Simulation summary

AuRhTaTi (P4mm); r²SCAN; CIELAB lightness L* 78; CIELAB a* (+ red, − green) -2; colour coordinate b* 0.00; CIELAB chroma C* 2